First-principles data

Calculations on CaCo<sub>2</sub>SiC [Cmcm] with DFT (r2SCAN) yield an elastic stiffness constant C<sub>11</sub> of 231 GPa, an elastic stiffness constant C<sub>12</sub> of 88.0 GPa, an elastic stiffness constant C<sub>13</sub> of 104 GPa, an elastic stiffness constant C<sub>22</sub> of 316 GPa, an elastic stiffness constant C<sub>23</sub> of 74.1 GPa and an elastic stiffness constant C<sub>33</sub> of 275 GPa. Calculations on Ir<sub>2</sub>PdZn<sub>8</sub> [Immm] with DFT (r2SCAN) yield an elastic stiffness constant C<sub>11</sub> of 223 GPa, an elastic stiffness constant C<sub>12</sub> of 109 GPa, an elastic stiffness constant C<sub>13</sub> of 143 GPa, an elastic stiffness constant C<sub>22</sub> of 159 GPa, an elastic stiffness constant C<sub>23</sub> of 115 GPa and an elastic stiffness constant C<sub>33</sub> of 166 GPa. With DFT (r2SCAN), we obtain for monoclinic K3Fe(CN)6 [P21/c] an elastic stiffness constant C<sub>46</sub> of -1.6 GPa. With r2SCAN+rVV10, we obtain for La5AsS5 [C2/m] an elastic stiffness constant C<sub>11</sub> of 116 GPa, an elastic stiffness constant C<sub>12</sub> of 24.9 GPa, an elastic stiffness constant C<sub>13</sub> of 45.5 GPa, an elastic stiffness constant C<sub>22</sub> of 169 GPa, an elastic stiffness constant C<sub>23</sub> of 25.8 GPa and an elastic stiffness constant C<sub>33</sub> of 128 GPa. Calculations on Ge<sub>4</sub>SiSe<sub>6</sub> [Cc] with r2SCAN+rVV10 (remark: elastically unstable) yield an elastic stiffness constant C<sub>44</sub> of 11.3 GPa, an elastic stiffness constant C<sub>55</sub> of 7.5 GPa, an elastic stiffness constant C<sub>66</sub> of -0.6 GPa, an elastic stiffness constant C<sub>15</sub> of 3.4 GPa, an elastic stiffness constant C<sub>25</sub> of 3.9 GPa and an elastic stiffness constant C<sub>35</sub> of 7.8 GPa. Calculations on hexagonal diplatinum silicide with DFT (r2SCAN) yield an elastic stiffness constant C<sub>11</sub> of 254 GPa, an elastic stiffness constant C<sub>12</sub> of 242 GPa, an elastic stiffness constant C<sub>13</sub> of 186 GPa, an elastic stiffness constant C<sub>33</sub> of 245 GPa and an elastic stiffness constant C<sub>44</sub> of 93.6 GPa. Calculations on C<sub>22</sub>H<sub>18</sub>CuN<sub>2</sub>O<sub>18</sub>Yb<sub>2</sub> [P-1] with r2SCAN+rVV10 yield an elastic stiffness constant C<sub>24</sub> of 1.3 GPa, an elastic stiffness constant C<sub>25</sub> of 2.5 GPa, an elastic stiffness constant C<sub>26</sub> of 0.0 GPa, an elastic stiffness constant C<sub>34</sub> of 0.0 GPa, an elastic stiffness constant C<sub>35</sub> of 7.2 GPa and an elastic stiffness constant C<sub>36</sub> of 4.2 GPa. With r2SCAN+rVV10, we obtain for grumiplucite (Bi<sub>2</sub>HgS<sub>4</sub>) [C2/m] an elastic stiffness constant C<sub>11</sub> of 47.8 GPa, an elastic stiffness constant C<sub>12</sub> of 26.4 GPa, an elastic stiffness constant C<sub>13</sub> of 24.5 GPa, an elastic stiffness constant C<sub>22</sub> of 77.4 GPa, an elastic stiffness constant C<sub>23</sub> of 15.9 GPa and an elastic stiffness constant C<sub>33</sub> of 73.8 GPa. With DFT (r2SCAN), we obtain for Mg2Ti3O8 [P63mc] an elastic stiffness constant C<sub>11</sub> of 342 GPa, an elastic stiffness constant C<sub>12</sub> of 126 GPa, an elastic stiffness constant C<sub>13</sub> of 84.0 GPa, an elastic stiffness constant C<sub>33</sub> of 184 GPa and an elastic stiffness constant C<sub>44</sub> of 41.8 GPa. Calculations on diruthenium phosphide [P-62m] with DFT (r2SCAN) (remark: elastically unstable) yield an elastic stiffness constant C<sub>11</sub> of 250 GPa, an elastic stiffness constant C<sub>12</sub> of 412 GPa, an elastic stiffness constant C<sub>13</sub> of 165 GPa, an elastic stiffness constant C<sub>33</sub> of 373 GPa and an elastic stiffness constant C<sub>44</sub> of 130 GPa. With DFT (r2SCAN), we obtain for AgCuSc2O4 [P-6m2] an elastic stiffness constant C<sub>11</sub> of 220 GPa, an elastic stiffness constant C<sub>12</sub> of 70.7 GPa, an elastic stiffness constant C<sub>13</sub> of 93.8 GPa, an elastic stiffness constant C<sub>33</sub> of 373 GPa and an elastic stiffness constant C<sub>44</sub> of 14.3 GPa. Calculations on bismuth dioxide [C2/c] with DFT (r2SCAN) yield an elastic stiffness constant C<sub>11</sub> of 193 GPa, an elastic stiffness constant C<sub>12</sub> of 56.4 GPa, an elastic stiffness constant C<sub>13</sub> of 54.9 GPa, an elastic stiffness constant C<sub>22</sub> of 152 GPa, an elastic stiffness constant C<sub>23</sub> of 59.0 GPa and an elastic stiffness constant C<sub>33</sub> of 114 GPa.